DFT results

Q: What does r2SCAN give for Li2TaNbO6 [R3, #146] (ordered R3 structure with 23% unlike-atom pairs) (remark: doubtful: it includes the strain energy of another functional's geometry)?
A: The heat of formation is -2.75 eV/atom.